Computed values

* Rb4IrO4 (space group C2/m), V_{Rb}[0] (4-fold site), supercell size: 36 atoms: DFT (LDA) calculated highest occupied to lowest unoccupied eigenvalue gap 0.000 eV
* Pt3S4Te2 (space group C2/m), Bi_{Te}, 1 out of 6: r2SCAN+rVV10 calculated highest occupied to lowest unoccupied eigenvalue gap 0.000 eV
* rhombohedral graphite (carbon) (space group R-3m), Ge_{C}, 1 out of 64: PBE0-1/3 calculated highest occupied to lowest unoccupied eigenvalue gap 0.018 eV
* Sc3In2AlN6 (space group P2/m), C substituting for N (next to 4 In and 2 Sc), 16.7% C: optPBE-vdW calculated highest occupied to lowest unoccupied eigenvalue gap 0.000 eV
* hexagonal tungsten disilicide (space group P6_222), Pt_{Si}, 1 out of 18: DFT-PBEsol calculated highest occupied to lowest unoccupied eigenvalue gap 0.000 eV
* SrLa2RuO6 (space group R-3), F_{O}, 1 out of 24: DFT-PBEsol calculated highest occupied to lowest unoccupied eigenvalue gap 0.000 eV
* Hf3TiSe8 (space group P-3m1), V_{Hf}[0] (site 2 of 2), supercell size: 36 atoms: HSE06+D3(BJ) calculated highest occupied to lowest unoccupied eigenvalue gap 0.000 eV
* Cs2SnHgBr6 (space group Fm-3m), Sb substituting for Sn, 1 in 4: SCAN+rVV10 calculated highest occupied to lowest unoccupied eigenvalue gap 0.000 eV